Calculated properties

elemental silicon (Si), substitutional vanadium atom, charge 0, spin 1/2, about D2d symmetry, nucleus: Si with 4 Si at 2.35 to 2.36 Å, 5.98 Å from the atom with the most spin, mean of 8 alike | DD-PBE0 on HSE06 geometries (remark: the ground state is unsure; sensitive to the k-mesh) | net spin on the atom (in its Voronoi cell): -0.004 electrons